Task: estimate the r²SCAN+rVV10 result for the etch step (*Ge)(*Si)Si(OH)2 + H2O(g) + H2O(g) → (*Si)Si(OH)3 + *GeH + H2O(g) (H2O breaking the Si-Ge back bond, with a second H2O as the proton's relay; once the site has reacted with 1 H2O) on Si0.5Ge0.5(100)-(2×1):H (one H per dimer atom) (at the Si initially bonded to O at 1.64 and 1.65 Å, Si at 2.36 Å and Ge at 2.40 Å, breaking its 2.40 Å bond, 1.22 nm² cell) (remark: one random arrangement of the alloy).
Answer: Si-O distance at the transition state (a bond that the reaction forms) 1.66 Å, O-H distance at the transition state (a bond that the reaction forms) 0.99 Å, Ge-H distance at the transition state (a bond that the reaction forms) 2.15 Å, O···H distance in the TS, shorter of the two bonds that break 1.05 Å, O-H bond length at the saddle point, longer of two broken bonds 1.85 Å and scissile Si–Ge bond length in the transition structure 3.63 Å

Task: estimate the r²SCAN+rVV10 result for the etch step (*CH2)2(*O)SiF + H2O(g) → (*CH2)2SiF(OH) + *OH (H2O breaking the Si-O back bond; CH2 in place of two of the site's O neighbours) on α-cristobalite SiO2(101) with 4.9 single silanols per nm² (1.63 nm² cell).
Answer: Si-O distance at the transition state (a bond that the reaction forms) 1.83 Å, O-H distance at the transition state (a bond that the reaction forms) 1.31 Å, scissile O–H bond length in the transition structure 1.13 Å, scissile Si–O bond length in the transition structure 2.03 Å and ν_imag(TS) (lower bound) 725 cm⁻¹